Simulation summary

[r2SCAN] LiTi₅N₆ (C2/m, monoclinic), spin-orbit: if heavy: r2SCAN electron-phonon resistivity at 300 K in the lowest-resistivity direction, including any SOC correction = 20.86 μΩ-cm, ρ_max/ρ_min over directions (r2SCAN, SOC-corrected where applicable) = 1.56, r2SCAN Ziman electron-phonon resistivity at 77 K, SOC-corrected where applicable = 1.55 μΩ-cm, temperature coefficient of the phonon-limited resistivity at 300 K (r2SCAN, with any spin-orbit correction) = 0.471 % per K, τ_Drude (300 K, r2SCAN, SOC-corrected where applicable) = 7.2 fs, ħω_p (r2SCAN, incl. any SOC correction) = 4.98 eV